Co segregated to the (21-31) twin boundary of hcp Ru, solute concentration at the boundary of 1 atom/0.93 nm² by RPBE (remark: the same calculation in r2SCAN missed its lab check) => segregation energy from a substitutional site in bulk Ru (negative if bound) (most stable site) -0.42 eV
Zn at the coincidence interface of Ru(0001) with Ti-terminated TiN(111), substituting on the most open Ru site, one solute atom per 1.01 nm², matched at 16:13 surface cells, rotated by 13.9°, TiN strained by 0.3% and 0.3% by DFT-r2SCAN (remark: not checked against measurements; an idealized interface, with no sites tried inside the TiN) => segregation energy from a substitutional site in bulk Ru (negative if bound) -0.46 eV
W at the coincidence interface of Ru(0001) with Al-terminated α-Al2O3(0001), one solute per 0.76 nm² of interface, lattice-matched at 3:1 surface cells with a 30° twist, mismatch strain of -1.6% and -1.6% taken up by Al2O3 by DFT-PBEsol (remark: not checked against measurements; an idealized interface, with no sites tried inside the Al2O3; the cell's two interfaces act on each other across the thin layer) => segregation energy from a substitutional site in bulk Ru (negative if bound) (most stable site) -0.37 eV
copper at the coincidence-lattice interface between Ru(0001) and the Si-terminated (111) face of cubic 3C-SiC, one solute per 0.76 nm² of interface, lattice-matched at 4:3 surface cells with a 30° twist, mismatch strain of 1.4% and 1.4% taken up by SiC by DFT-PBEsol (remark: not checked against measurements; an idealized interface, with no sites tried inside the SiC) => segregation energy from a substitutional site in bulk Ru (negative if bound) (most stable site) -0.78 eV